DFT results

formula & symmetry & system & functional & remark & result \\
\hline
intact Zn–O bond near the amorphous HfO$_{2}$/amorphous In$_{3}$GaZn$_{2}$O$_{8}$ interface & - & 0.9 Å into the amorphous HfO2 from interface 1, total charge 0, reaction: Zn-O + H2 → Zn-H + H-O & r2SCAN meta-GGA & one path at one site in one model; the bonds that change differ from those named; only H's modes are counted; not checked against measurements & ZPE(TS) − ZPE(initial state), H isotope -0.103 eV; change in forward barrier height due to zero-point energy, deuterated -0.073 eV; zero-point energy correction to the reverse barrier for hydrogen -0.171 eV; ZPE correction to the reverse activation energy (D) -0.121 eV; ΔE$_{ZPE}$ (reaction, H) 0.068 eV; zero-point energy correction to the reaction energy, with deuterium 0.048 eV \\
surface reaction CH$_{2}$C(CH$_{2}$)CH$_{2}$O* + O* ⟶ CH$_{2}$C(CH)CH$_{2}$O* + OH* on the Ru(10$\bar{1}$5) slab & - & - & r2SCAN+rVV10//rev-vdW-DF2 & not checked against measurements & ΔE$_{r}$ (each adsorbed species calculated separately) 0.28 eV \\
Li$_{2}$ZnSi & P6$_{3}$/mmc, #194 & relaxed using the r2SCAN functional & HSE06 + Boltzmann transport with a constant relaxation time & the same calculation in r2SCAN missed its lab check on Hall coefficients for a constant mean free path; so anisotropic that a polycrystal's value can lie far from the mean & normal Hall coefficient at 295 K (low field along a, negative for n-type conduction) -30.6 ×10⁻¹⁰ m³/C; 295 K low-field ordinary Hall coefficient (B along c, electrons negative, holes positive) 10.1 ×10⁻¹⁰ m³/C; directionally averaged low-field Hall coefficient R$_{0}$ at T = 295 K -17.0 ×10⁻¹⁰ m³/C \\
amorphous Ga-Zn-O with Ga:Zn = 2:1 & - & O atom (bonded to 2 Ga and 1 Zn; 3.05 Å from the defect) at an O vacancy holding two H (charge +2; as one H on metal and a hydroxyl; the missing O was bonded to 3 Ga; nearest metals Ga at 1.6 Å, Ga at 2.0 Å, Ga at 2.3 Å, Zn at 3.1 Å and Ga at 3.2 Å) & r2SCAN meta-GGA & such values missed their lab check; a learned potential made the glass & ¹⁷O quadrupole coupling C_Q (eQV_zz/h) 4.67 MHz; asymmetry η$_{Q}$ of the quadrupole coupling tensor 0.23 \\
adsorbed CH$_{3}$C(CH$_{2}$)CH$_{2}$ on Al-terminated θ-CuAl$_{2}$(001) & - & - & optB88-vdW//rev-vdW-DF2 & the same calculation in rev-vdW-DF2 missed its lab check & E$_{f}$ (vs. CH$_{4}$(g), H$_{2}$(g)) 2.44 eV \\
amorphous oxide with a metal composition of In:Ga:Zn = 1:2:1 & - & O atom (bonded to 2 Ga and 1 Zn; 3.82 Å from the defect) at an O vacancy holding two H (charge +2; as one H on metal and a hydroxyl; the missing O was bonded to 2 In, 1 Ga and 1 Zn; nearest metals Zn at 2.0 Å, Ga at 2.1 Å, In at 2.5 Å, In at 2.9 Å and Ga at 3.2 Å) & r2SCAN meta-GGA & not checked against measurements; a learned potential made the glass; without the cell's charged background, about 0.2 eV higher per unit of positive charge; with the core hole its sign may differ & initial-state O 1s binding energy relative to the average for oxygen in the defect-free film 0.25 eV; defect-induced initial-state shift in the O 1s binding energy of the same atom -0.02 eV \\
the gas-phase dissociation Ir(OMe)2 → Ir(OMe) + OCH3 & - & - & ωB97M-V//ωB97X-D3(BJ) & not checked against measurements; a ground state's spin is unsure & dissociation energy at 0 K 3.46 eV \\
single Ni atom on freestanding pristine monolayer GaS & - & at the transition state for crossing the sheet & r2SCAN+rVV10 & - & out-of-plane distance from the centre plane of the sheet 0.84 angstrom; Bader charge of Ni 0.03 e; Hirshfeld magnetic moment of Ni 0.00 Bohr magnetons; spin moment of the whole cell (N↑ − N↓) 0 Bohr magnetons; nearest-neighbour Ni–Ga distance 2.23 angstrom; nearest-neighbour Ni–S distance 2.37 angstrom \\
CrCp2 adsorbed on hydroxylated α-Al2O3(0001), with 15.3 bridging OH per nm² & - & non-dissociative adsorption, θ = 0.73 nm⁻² & RPBE-D3//r2SCAN+rVV10 & not checked against measurements & adsorption energy E$_{ads}$ (negative = exothermic) -0.82 eV \\
amorphous phase of Si$_{2}$N$_{2}$O & - & reaction Si-N + HF → Si-F + H-N of one molecule with one Si-N bond, for one representative 1.75 Å Si–N bond, attacked Si coordinated by 4 N, leaving N by 3 Si, at 109° and 121° to the breaking bond & r2SCAN+rVV10 & not checked against measurements; a learned potential made the glass & energy of the pre-reaction complex relative to the gas-phase molecule and the bare glass -0.45 eV \\
the aqueous equilibrium [Cd(NH2OH)(H2O)5]²⁺ ⇌ [Cd(NH2OH)(OH)(H2O)4]⁺ + H⁺ & - & ligand, in any protonation state: hydroxylamine & r2SCAN-D4/SMD//B3LYP-D4 with 12 explicit outer waters & the same calculation in ωB97M-V/SMD missed its lab check; the method's mean absolute error on like measurements is 2.6 log units & acid dissociation constant (pKa) at 25 °C 6.1 \\
TiSi & Pnma, #62 & off-center P on the Ti site & LAK + defect scattering theory & not checked against measurements; only the initial slope, as a whole at.% may add far less & Tr(Δρ$_{0}$)/(3c) (c → 0) 42.6 μΩ cm per at.% \\
gas-phase reaction CH2F2 → CHF2 + H & - & - & ωB97M-V//PBE0-D3(BJ) & not checked against measurements & ΔH$_{rxn}$ at 298 K 422.7 kJ/mol \\
transition state in the aqueous oxidation of the Ge-H bond of GeH(GeH3)2-H (a cluster model of germanium) by H2O2 with HF & - & 3 further explicit waters, etchant at 1 mol/L, its parts already together, one-step oxidation; at this point: Ge-O forms, H-O forms, Ge-H breaks, O-O breaks and H transfer & ωB97M-V/SMD//B3LYP-D4 & probably too high, as this functional overestimates saddles with a long O-O bond & Wiberg bond index of the Ge–H bond to the leaving group 0.66; IAO partial charge of the central Ge 0.20 e; IAO atomic charge on the departing H atom 0.02 e; bond order (Wiberg) of the nascent Ge–O bond 0.12 \\
Pt & Fm-3m & cleavage on the (110) plane, cut between atomic planes 1.39 Å apart & r2SCAN+rVV10 on r2SCAN geometries & not checked against measurements & ideal work of separation to form two surfaces relaxed with (1×1) periodicity 5.01 J m-2; rigid W$_{sep}$ (both faces together, unrelaxed) 5.35 J m-2; σ$_{max}$ of the rigid traction–separation curve (estimated at the r²SCAN peak position) 30.2 GPa \\
gas-phase dissociation TaF5(NCMe)⁺ (rearranged) → TaF4(NCMe)⁺ + F & - & NCMe: acetonitrile & ωB97M-V//ωB97X-D3(BJ) & not checked against measurements & D(0 K) 0.42 eV \\